Computed values

RbKAu2Se2 (space group P-3m1) by PET-OMat-S+D3(BJ) (machine-learned potential) → lowest optical phonon at the zone centre (negative if imaginary) 35.57 cm⁻¹
Ca3Fe2PbO9 (space group P-3m1), same cell size and shape as Ba3Fe2PbO9 by GGA-PBEsol → density of states within about 0.4 eV of the Fermi level 0.260 states/eV per atom, spin polarisation near the Fermi level -33.77 %, largest spin moment on one atom 2.337 μB
Ce2N2S (space group P-3m1) by r²SCAN → lowest optical phonon at the zone centre (negative if imaginary) 118.0 cm⁻¹
Al2NP (space group P-4m2) by PBEsol+D4 → bulk modulus 131 GPa
CsAuCdSe2 (space group Cmme), biaxial ε∥ = -1.5%, (001) plane by r²SCAN → volume 31.0 Å³ per atom
CuC4N2H4Cl2 (space group C2/m) by vdW-DF2 → largest spin moment on one atom 0.514 μB
NbOCl2Br (space group C2/m) by rVV10 → lowest optical phonon at the zone centre (negative if imaginary) -111.2 cm⁻¹
Au2Ag2Al (space group I4/mmm) by PET-MAD-S 1.6 (machine-learned potential) → lowest optical phonon at the zone centre (negative if imaginary) 54.20 cm⁻¹
SnGe2Si5 (space group P-42m), +2% uniaxial strain along [001] by SG4 → volume 22.2 Å³ per atom
Zr2MoRu (space group Fm-3m) by LDA → formation energy -0.28 eV per atom
AgSn4 (space group Ccce) by optB86b-vdW → volume 25.7 Å³ per atom
Zr6CdAg (space group Pm-3) by r2SCAN+SOC → density of states within about 0.2 eV of the Fermi level 1.083 states/eV per atom
CaZnO2 (space group P3_121) by GGA-PBEsol (remark: without LO-TO splitting) → highest zone-center phonon 609 cm⁻¹
hexagonal Co2Ge (space group P63/mmc) by PET-OMat-S (machine-learned potential) → volume 11.6 Å³ per atom
SnGe3 (space group Cmcm) by GGA-PBEsol → formation energy 0.03 eV per atom
Ni2GaAl (space group Fm-3m) by GGA-PBEsol → density of states within about 0.2 eV of the Fermi level 0.427 states/eV per atom, mean Fermi velocity 7.112 10⁵ m/s, Drude plasma energy (mean over directions) 7.256 eV, resistivity times mean free path, ρλ (mean over directions) 7.162 10⁻¹⁶ Ω m²